Calculated properties

gaseous ScH(OiPr)2 (name: hydridodiisopropoxoscandium) was studied in B2GP-PLYP-D3(BJ)//ωB97X-D3(BJ) (remark: not checked against measurements), where its vertical ionization energy equals 9.03 eV, its adiabatic ionization energy (the cation is rearranged) equals 7.40 eV, its vertical electron affinity equals 0.14 eV, its adiabatic electron affinity equals 0.38 eV and its anion vertical detachment energy equals 0.58 eV.

Within B2GP-PLYP-D3(BJ)//ωB97X-D3(BJ), gaseous Te(NH2)(OtBu) (name: amido(tert-butoxo)tellurium) (remark: not checked against measurements) is found to have a vertical ionization energy of 7.91 eV, an adiabatic ionization energy of 7.51 eV, an adiabatic electron affinity of 0.66 eV and an anion vertical detachment energy of 2.28 eV.

gaseous CoH(iPr-amd) (name: (N,N'-diisopropylacetamidinato)hydridocobalt) was studied in r²SCAN-D4//ωB97X-D3(BJ) (remark: not checked against measurements; not a one-electron transition, so may not be a spectrum's first strong band), where its vertical ionization energy equals 7.05 eV.

Within CCSD(T)//ωB97X-D3(BJ), gaseous BH(tBu)2 (name: bis(tert-butyl)borane) is found to have a vertical ionization energy of 9.67 eV and an adiabatic ionization energy of 8.93 eV.

Within CCSD(T)//ωB97X-D3(BJ), gaseous Mn(O2CH)2 (name: bis(formato)manganese) (remark: not checked against measurements; spin-contaminated) is found to have a vertical ionization energy of 10.68 eV.

Within ωB97M-V//ωB97X-D3(BJ), gaseous SnMe3(NiPr2) (name: (diisopropylamido)trimethyltin) (remark: not checked against measurements) is found to have a vertical ionization energy of 7.21 eV and an adiabatic ionization energy of 6.77 eV.

Within PBE0-D3(BJ)//ωB97X-D3(BJ), gaseous BMe2(NiPr2) (name: (diisopropylamino)dimethylborane) is found to have a vertical ionization energy of 8.41 eV.

Within PBE0-D3(BJ)//ωB97X-D3(BJ), gaseous W(CO)5(PMe3) (name: pentacarbonyl(trimethylphosphine)tungsten) (remark: not checked against measurements) is found to have a vertical ionization energy of 7.66 eV and an adiabatic ionization energy of 7.52 eV.

Within CCSD(T)//ωB97X-D3(BJ), gaseous SrCp2 (name: bis(cyclopentadienyl)strontium) (remark: not checked against measurements) is found to have a vertical ionization energy of 7.93 eV, an adiabatic ionization energy of 7.50 eV, an adiabatic electron affinity of 0.37 eV and an anion vertical detachment energy of 0.49 eV.

Within ωB97M-V//ωB97X-D3(BJ), gaseous Co(C2Me2)(CO)2(NO) (name: (2-butyne)dicarbonyl(nitrosyl)cobalt) (remark: not checked against measurements; spin-contaminated) is found to have a vertical ionization energy of 7.30 eV, an adiabatic ionization energy of 6.57 eV and an adiabatic electron affinity of 0.89 eV.

Within PBE0-D3(BJ)//ωB97X-D3(BJ), gaseous PdCp2 (name: bis(cyclopentadienyl)palladium) (remark: not checked against measurements; a ground state's spin is unsure) is found to have a vertical ionization energy of 6.14 eV, a vertical electron affinity of 0.54 eV and an adiabatic electron affinity (the anion is rearranged) of 1.38 eV.

gaseous GaMe3(py) (name: trimethyl(pyridine)gallium) was studied in PBE0-D3(BJ)//ωB97X-D3(BJ) (remark: not checked against measurements), where its vertical ionization energy equals 8.25 eV, its adiabatic ionization energy equals 7.29 eV, its vertical electron affinity equals 0.19 eV, its adiabatic electron affinity equals 0.63 eV and its anion vertical detachment energy equals 0.87 eV.

gaseous Y(OH)(OEt)2 (name: diethoxo(hydroxo)yttrium) was studied in B2GP-PLYP-D3(BJ)//ωB97X-D3(BJ) (remark: not checked against measurements), where its vertical ionization energy equals 9.51 eV, its adiabatic ionization energy equals 8.70 eV, its vertical electron affinity equals 0.19 eV, its adiabatic electron affinity equals 0.42 eV and its anion vertical detachment energy equals 0.62 eV.

gaseous MoCl5(OSiMe3) (name: pentachloro(trimethylsiloxo)molybdenum) was studied in B2GP-PLYP-D3(BJ)//ωB97X-D3(BJ) (remark: not checked against measurements), where its vertical ionization energy equals 10.09 eV, its vertical electron affinity equals 3.76 eV, its adiabatic electron affinity equals 4.10 eV and its anion vertical detachment energy equals 4.14 eV.

gaseous Pt(OH)(dmap) (name: (1-dimethylamino-2-propoxo)(hydroxo)platinum) was studied in PBE0-D3(BJ)//ωB97X-D3(BJ) (remark: not checked against measurements), where its vertical ionization energy equals 7.55 eV, its adiabatic ionization energy equals 7.04 eV, its vertical electron affinity equals 0.25 eV and its adiabatic electron affinity equals 0.98 eV.

Within PBE0-D3(BJ)//ωB97X-D3(BJ), gaseous NbHEt4 (name: tetraethylhydridoniobium) (remark: not checked against measurements) is found to have a vertical ionization energy of 8.16 eV, an adiabatic ionization energy (the cation is rearranged) of 5.62 eV, a vertical electron affinity of 0.06 eV, an adiabatic electron affinity of 0.83 eV and an anion vertical detachment energy of 1.20 eV.